DFT results

* Ba₂CoB₆O₁₂ in R-3, rhombohedral, (01-12) facet, terminated by O (out of BO), with Ba, B (out of BO) and O beneath: r²SCAN+U local moment on the cobalt atoms nearest the surface 2.58 μ_B
* CuMnTe4 in P2/m, (100) surface, ending in Te over Te and CuMn: r²SCAN+rVV10 surface energy γ 0.3 J/m^2
* Sc₄BBi₂ in I4/mmm, tetragonal, (101) facet, Bi-terminated, with Sc beneath and, on the other side, Sc-terminated, with ScB beneath: DFT-r2SCAN averaged surface energy E_surf 1.17 J/m^2, average tensile surface stress (τ_11 + τ_22)/2 1.2 N/m
* SrGd2O4 in Pnma: DFT-r2SCAN magnetization M 0.0 μB/atom
* Sc₃AgAl₃Si₂ in P-62m, hexagonal, (11-20) facet, Al-terminated, with 2 Sc beneath and, on the other side, terminated by 2 Al, with AgSi₂ beneath: DFT-r2SCAN averaged surface energy E_surf 1.39 J/m^2, average tensile surface stress (τ_11 + τ_22)/2 1.0 N/m
* Ba6IrO2 in C2/c, (110) surface, ending in Ba over Ba and, on the other side, ending in Ba over Ir: r²SCAN+rVV10 averaged surface energy E_surf 0.32 J/m^2, average tensile surface stress (τ_11 + τ_22)/2 0.3 N/m
* LaRh₂Si₂N in I4/mmm, tetragonal, (101) facet, terminated by half a layer of La, with Rh beneath: DFT-r2SCAN work function φ 2.9 eV
* MgCdTe2 in Cm, (30-1) surface, ending in MgCdTe2 over MgCdTe2, from the bulk band edges: r²SCAN+rVV10 electron affinity (EA) 3.8 eV
* Sr₂ZrO₄ in Pbam, orthorhombic, fluorine on the oxygen site (F_O), site 4g at 0.21 0.05 0, in the growth that favours it most: r²SCAN with HSE06 band edges (remark: further charges may be stable) E_f(q = +1, E_F = E_VBM) -3.69 eV, E_f(q = 0, E_F = E_VBM) 0.84 eV, E_f(q = -1, E_F = E_VBM) 5.99 eV
* strontium zirconium oxide in Pnma, orthorhombic, aluminum on the zirconium site (Al_Zr): DFT-HSE06 transition level (+/-) above E_v 1.10 eV, transition level (+/-) below E_c 4.21 eV
* magnesium dimolybdate in P2₁/c, monoclinic, (001) facet, O-terminated, with half a layer of O and Mo beneath, from the bulk band edges: DFT-HSE06 IP 10.0 eV
* SrMg₂Sb₂ in P-3m1, trigonal, aluminum on the magnesium site (Al_Mg): DD-RSH-CAM donor level (+/0) above E_v 1.59 eV, donor level (+/0) below E_c 0.02 eV
* CoMn4O8 in C2/m, (001) surface, ending in half a plane of Mn over 4 O: DFT-r2SCAN surface energy γ 0.8 J/m^2
* tellurium(IV) oxide in Fdd2, orthorhombic, hydrogen at an interstitial site (Hᵢ): r²SCAN with HSE06 band edges transition level (+/-) above E_v 3.02 eV, transition level (+/-) below E_c 1.39 eV
* Sr₄Bi₃ in I-43d, cubic, (110) facet, Bi-terminated, with Sr beneath and, on the other side, Sr-terminated, with Bi beneath: r²SCAN+rVV10 averaged surface energy E_surf 0.73 J/m^2, average tensile surface stress (τ_11 + τ_22)/2 0.0 N/m
* LaMg₄Rh in Pmma, orthorhombic, (001) facet, La-terminated, with La beneath: DFT-r2SCAN work function φ 2.6 eV
* W3O7(PO4) in P212121, (001) surface, ending in O over P, O, O, O, W, O, O, WO, O, O, O, W, O, O, W, O, O, O, WO, O, O, W, O, O, O, P, O, O, P, O, O, O, W, O, O, WO, O, O and WO: DFT-r2SCAN surface energy γ 1.0 J/m^2
* ScCuGe in P-62m, (10-10) surface, ending in half a plane of Cu over ScCuGe: DFT-r2SCAN work function φ 4.0 eV
* TlTaS₃ in Pnma, orthorhombic, tantalum self-interstitial (Taᵢ): r²SCAN with HSE06 band edges (remark: further charges may be stable) double donor level (2+/+) below E_c 0.02 eV, donor level (+/0) below E_c 0.00 eV
* Er(OH)₂Cl in P2₁/m, monoclinic, (10-1) facet, O-terminated, with H beneath: r²SCAN+rVV10 (remark: 4f levels left out) average surface stress (f_xx + f_yy)/2 (positive in tension) 1.3 N/m
* α-SnO in P4/nmm, Nd on Sn's site: r²SCAN+rVV10 with HSE06 band edges (remark: further charges may be stable; 4f levels left out) donor level (+/0) above E_v 0.26 eV, donor level (+/0) below E_c 0.01 eV
* Ga0.625Cu0.375N in P63mc, random alloy: DFT-r2SCAN mean nearest-neighbor Ga–N bond distance 1.94 Å, mean nearest-neighbor Cu–N bond distance 1.94 Å
* AlTi₇N₈ in Fm-3m, cubic, (311) facet, terminated by half a layer of N, with AlTi₃ beneath: DFT-r2SCAN work function φ 3.9 eV
* orthorhombic yttrium trifluoride, interstitial molybdenum diffusion, charge state +2, unpaired electrons: 2: DFT-HSE06 migration barrier along [0 1 0] 1.86 eV
* HfZr₃N in Pmn2₁, orthorhombic, (010) facet, HfZr-terminated, with 2 Zr beneath: DFT-r2SCAN average surface stress (f_xx + f_yy)/2 (positive in tension) 0.8 N/m
* cubic magnesium dioxide, hydrogen at an interstitial site (Hᵢ), in equilibrium with the phases into which the crystal would decompose: r²SCAN with HSE06 band edges (remark: further charges may be stable) E_f(q = 0, E_F = E_VBM) 0.75 eV, E_f(q = -1, E_F = E_VBM) 3.18 eV
* C₇H₁₄N₂O₄ in P-1, triclinic, vacant hydrogen site (Va_H), site 2i at -0.01 0.18 0.97, in equilibrium with the phases into which the crystal would decompose: r²SCAN+rVV10 with HSE06 band edges E_f(q = +1, E_F = E_VBM) 1.41 eV, E_f(q = 0, E_F = E_VBM) 2.66 eV, E_f(q = -1, E_F = E_VBM) 5.07 eV
* InAsS3 in Pnma, interstitial S, in the growth that favours it most: r²SCAN+rVV10 with HSE06 band edges (remark: further charges may be stable) formation energy for E_F in the middle of the band gap 0.75 eV
* strontium nitride fluoride in Fd-3m, cubic, oxygen on the fluorine site (O_F): DFT-HSE06 (remark: further charges may be stable) acceptor level (0/-) above E_v 0.60 eV, acceptor level (0/-) below E_c 1.85 eV
* RhPSe in P2₁3, cubic, fluorine on the selenium site (F_Se): r²SCAN with HSE06 band edges (remark: further charges may be stable) unpaired electron count at charge +1 0.00, unpaired electron count at charge 0 1
* Sr4Hf3O10 in I4/mmm, (001) surface, ending in O over Sr, from the bulk band edges: DFT-r2SCAN electron affinity (EA) 0.5 eV
* CaMgB14 in Imma, (010) surface, ending in B over B and 3 B, from the bulk band edges: DFT-r2SCAN electron affinity (EA) 3.6 eV